| Compound | Symmetry | Theory | Remark | Magnetization M [μ_B/atom] |
|---|---|---|---|---|
| NaPb3PmO5 | P21/m | r2SCAN | 4f moments left out | 0.00 |
| Mo3C2H | P-62m | r2SCAN | - | 0.24 |
| monoclinic VCrTe4 | P2_1/c | r2SCAN+rVV10 | the magnetic order is undecided | 0.87 |
| orthorhombic AgPt3Ti2 | Pmmm | r2SCAN | the magnetic order is undecided | 0.11 |
| tetragonal VAg2CaO4 | P4_2/mcm | r2SCAN+U | - | 0.00 |
| tetragonal Zn2VO9P2 | I4cm | r2SCAN+U+rVV10 | - | 0.00 |
| tetragonal Nb2Fe2Y2Sr3As2N6S | I4/mmm | r2SCAN | - | 0.00 |
| Cu2Mn4WTe8 | P-42m | r2SCAN+rVV10 | - | 0.00 |
| FeP3N6 | P-1 | r2SCAN+rVV10 | - | 0.00 |
| triclinic NbSnSe4 | P-1 | r2SCAN+rVV10 | - | 0.00 |
| monoclinic Pd3Nd2Sb4 | P2_1/m | r2SCAN+rVV10 | 4f moments left out | 0.00 |
| orthorhombic WHfZnO6 | Pbcn | r2SCANh | - | 0.00 |